First-principles data

Calculations on the C-N pair (interstitial C and interstitial N) in cubic Rh (#225) (4.05 Å pair in a 108-site cell, first shells of 6 Rh for C and 6 Rh for N, 1 host atom common to both) with r2SCAN yield a change in the relaxation volume on pairing of 0.5 Å³, a largest displacement of a host atom of 0.16 Å, a Bader charge of C of -0.57 e, a shortest C-Rh distance of 1.94 Å, a Bader charge of N of -0.89 e and a shortest N-Rh distance of 1.93 Å. Calculations on the N-N pair (interstitial N) in cubic Mo (#229) (108-site cell, pair separation 2.83 Å, 2 common host neighbours, 6 Mo neighbours for each N) with r2SCAN yield a change in the relaxation volume on pairing of -0.8 Å³, a largest displacement of a host atom of 0.39 Å, a Bader charge of N of -1.50 e and a shortest N-Mo distance of 1.96 Å.